Computed values

[r2SCAN+D3(BJ)] Zn3Al (P4/mmm), (110) surface, 5.9 Å film: surface energy = 1.3 J/m^2
[DFT-HSE06] Y3BiTe2 (C2/m), gadolinium atom occupying an yttrium lattice site (Gd_Y) (site 2 of 2), 1 in 15: electronic density of states near the Fermi level (within about 0.4 eV) = 0.385 states/eV per atom, degree of spin polarisation around EF = 1.38 %, total magnetic moment per cell = 7.146 μ_B, maximum site-projected spin moment = 7.195 μ_B